{"compound": "tin", "space_group": "#225", "system": "(110) face, film 6.8 angstroms in thickness", "method": "DFT-LDA", "WF [eV]": 4.2, "expt.": "Sn (hexagonal): work function 4.38 eV (photoelectric effect)"}
{"compound": "magnesium nickel oxide (MgNiO2)", "space_group": "#166", "system": "(11-20) face, film 6.0 angstroms in thickness", "method": "DFT-LDA", "WF [eV]": 4.4}
{"compound": "palladium nickel gallium arsenide (PdNiGaAs)", "space_group": "#31", "system": "(010) face, film 5.6 angstroms in thickness", "method": "r2SCAN meta-GGA", "WF [eV]": 5.1}
{"compound": "Ni2MnIn", "space_group": "Fm-3m", "system": "(110) surface, 6.3 Å film", "method": "RPBE", "WF [eV]": 4.2}
{"compound": "3C-silver", "system": "(001) face, film 4.1 angstroms in thickness", "method": "DFT (PBEsol)", "WF [eV]": 4.6, "expt.": "work function 4.64 eV (fcc, single crystal, (001) face)"}
{"compound": "bcc tantalum", "system": "(111) face, film 6.6 angstroms in thickness", "method": "DFT (PBEsol)", "WF [eV]": 3.9, "expt.": "work function 4 eV (bcc, single crystal, (111) face, thermionic emission)"}
{"compound": "NiGe", "system": "(010) film, about 10 Å thick, with Co for the outermost Ni", "method": "DFT-LDA", "remark": "doubtful", "WF [eV]": 4.9}
{"compound": "vanadium disulfide", "space_group": "#164", "system": "freestanding sheet, 1-layer", "method": "DFT (PBE)", "WF [eV]": 5.4}